PBE+D3(BJ) run on rhombohedral InSbSeTe2 (No. 160), ultrathin sheet, 2 layers finished: cleavage energy = 0.47 J/m²
MACE-MPA-0+D3(BJ) (machine-learned potential) run on trigonal WSSe (No. 164), ultrathin sheet, 4 layers finished: cleavage energy = 0.48 J/m²